We ran DFT-r2SCAN on a (1 0 1) slab of Ba₃Lu₂O₆ [I4/mmm, No. 139] (LuO termination above O) and found that its directionally averaged tensile surface stress is 1.4 N/m. We ran DFT-r2SCAN on a (1 1 0) slab of cubic distrontium silicide (half a layer of Sr₂Si termination above Sr₂Si) and found that its Sr surface-atom displacement along the outward normal, referenced to the slab center is -0.09 Å and its Si surface-atom displacement along the outward normal, referenced to the slab center is -0.22 Å. When a (112̄0) slab of Ag₇ZnF₁₂ [R3̄, No. 148] (F termination above Ag) is calculated with DFT-r2SCAN, the E_surf is 0.30 J/m^2. We ran DFT-r2SCAN on a (0 0 1) slab of LaPd [Cmcm, No. 63] (LaPd termination above LaPd) and found that its La surface-atom displacement along the outward normal, referenced to the slab center is -0.06 Å and its Pd surface-atom displacement along the outward normal, referenced to the slab center is -0.21 Å. When a random mixed crystal of La₂NiPt₀.₂₅Ti₀.₇₅O₆ [P2₁/c, No. 14] is calculated with DFT-HSE06, the computed band gap Eg is 4.02 eV. We ran DFT-r2SCAN on double perovskite Ba2YSbO6 [Fm-3m] and found that its energy above the hull (EAH) is 0.0 meV/atom, its cohesion energy is 5.73 eV per atom, its density is 6.44 g/cc and its DFT+SOC formation energy is -2.949 eV per atom. We ran DFT-r2SCAN on a (1 0 0) slab of Ca₆In₂O [Fm3̄m, No. 225] (Ca₄O termination above Ca) and found that its work function Φ is 2.89 eV. We ran DFT-HSE06 on the vacancy–Si complex (V_{Al}–Si_{Al}) in cubic aluminum arsenide (remark: Si_Al–v_Al can rearrange into a lower defect) and found that its donor level (+1/0) above Ev is 0.31 eV, its donor level (+1/0) below Ec is 1.78 eV, its acceptor level (0/-1) above Ev is 0.78 eV, its acceptor level (0/-1) below Ec is 1.31 eV, its double acceptor level (-1/-2) above Ev is 1.10 eV and its double acceptor level (-1/-2) below Ec is 0.99 eV. When a random alloy of Zn0.25Ni0.75Cr2O4 [Fd-3m] is calculated with r²SCAN+U, the mean magnitude of ms(Ni) inside atomic spheres is 1.66 Bohr magnetons and the mean magnitude of ms(Cr) inside atomic spheres is 2.43 Bohr magnetons. We ran DD-RSH-CAM on a missing S atom in Ag₂HgSiS₄ [I4̄2m, No. 121] and found that its transition level (+2/0) above Ev is 0.99 eV and its transition level (+2/0) below Ec is 0.93 eV. When substitutional O on the Se site in ferroselite (iron diselenide) (in the growth regime where the defect forms most readily) is calculated with r²SCAN with HSE06 band edges (remark: further charges may be stable), the formation energy (EF = Eg/2) is 2.99 eV. When substitutional Li on the Sr site in Sr₃ScP₃ [P2₁/c, No. 14] (4e (0.31, 0.74, 0.79), under optimal growth conditions for forming this defect) is calculated with r²SCAN+rVV10 with HSE06 band edges, the formation energy in the +3 charge state with the Fermi level at the valence band maximum is 1.35 eV, the formation energy in the +2 charge state with the Fermi level at the valence band maximum is 2.05 eV, the formation energy in the +1 charge state with the Fermi level at the valence band maximum is 2.21 eV, the formation energy in the 0 charge state with the Fermi level at the valence band maximum is 2.21 eV and the formation energy in the -1 charge state with the Fermi level at the valence band maximum is 2.58 eV. We ran r²SCAN+rVV10 on the (100) surface of alpha-Hg3S2Cl2 [I213] (ending in Hg over 2 S, from the bulk band edges) and found that its electron affinity χ is 4.05 eV. When CrSbO₂F₆ [P1̄, No. 2] is calculated with DFT-HSE06, the computed band gap of the monolayer is 2.85 eV. We ran r²SCAN+rVV10 on NpSnBr6 [C2/m] and found that its electron affinity of the monolayer is 5.49 eV, its layer thickness between outermost atomic planes is 3.84 Å, its bulk layer spacing d is 5.78 Å and its minimum interatomic separation between neighbouring layers is 3.86 Å. We ran r²SCAN+rVV10 on a random mixed crystal of WₓMo₁₋ₓS₂ (x = 0.619) [P6₃/mmc, No. 194] and found that its formation energy per atom is -0.95 eV per atom. When a random mixed crystal of YGe₁₋ₓSiₓ (x = 0.767) [Cmcm, No. 63] is calculated with DFT-r2SCAN, the average NN distance d(Ge–Ge) is 2.65 Å, the average first-neighbour Ge–Si interatomic distance is 2.58 Å and the average NN distance d(Si–Si) is 2.50 Å. We ran DFT-r2SCAN on a neutral Ir vacancy in NaIr2P2 [I4/mmm] (Ir-rich) and found that its formation enthalpy is 1.19 eV. We ran r²SCAN+rVV10 with HSE06 band edges on substitutional F on the Se site in Rb₂AgAs₃Se₆ [P2₁/c, No. 14] (Wyckoff position 4e at (0.09, 0.24, 0.05)) and found that its transition level (+1/-1) above Ev is 1.22 eV and its transition level (+1/-1) below Ec is 0.93 eV. When a (0 1 0) slab of Ag₃SbS₄ [Pmn2₁, No. 31] (2 S termination above 2 Ag) is calculated with DFT-r2SCAN, the S surface-atom displacement along the outward normal, referenced to the slab center is 0.11 Å. When the (010) surface of Rb4Fe2O5 [C2/c] (ending in Rb over Rb and 2 O) is calculated with r²SCAN+U, the on-site magnetic moment μ of the outermost Fe atoms is 3.56 Bohr magnetons. When substitutional Mg on the Cu site in stannite CZGSe (in the growth regime where the defect forms most readily) is calculated with r²SCAN with HSE06 band edges, the formation energy in the +1 charge state with the Fermi level at the valence band maximum is 0.15 eV and the formation energy in the 0 charge state with the Fermi level at the valence band maximum is 0.94 eV. When Cu₂CdGeTeS₃ [Cm, No. 8] is calculated with r²SCAN with HSE06 band edges, the p-type pinning energy E_pin(p) − E_VBM is 0.13 eV and the n-type Fermi-level limit below the conduction band edge is 0.45 eV. When the (10-1) surface of RbVO2(SeO4)·3H2O [P21] (ending in half a plane of Rb2O2 over H) is calculated with DFT-r2SCAN, the O surface-atom displacement along the outward normal, referenced to the slab center is -0.02 Å and the Rb surface-atom displacement along the outward normal, referenced to the slab center is -0.19 Å.